lanthanum arsenate [I41/amd] by DFT (r2SCAN) -> incompressibility 119 GPa
Ag2Sn3 [P63/mmc] by PET-OMAD-S (machine-learned potential) -> incompressibility 62 GPa
ZnIn2SnN4 [Pm] by PET-MAD-S 1.6 (machine-learned potential) -> incompressibility 139 GPa
InAl3P3As [P3m1] by DFT (PBEsol) -> incompressibility 77 GPa
Zr4RuCo [I422] by PET-OMat-S (machine-learned potential) -> incompressibility 118 GPa
MgMn2Hg2Te5 [Imm2] by PET-OMat-S (machine-learned potential) -> incompressibility 36 GPa
BaSmFe2O5 [P4/mmm] by SevenNet-0 (machine-learned potential) -> incompressibility 113 GPa
Ba4Zr3O10 [I4/mmm] by MACE-MPA-0 (machine-learned potential) -> incompressibility 126 GPa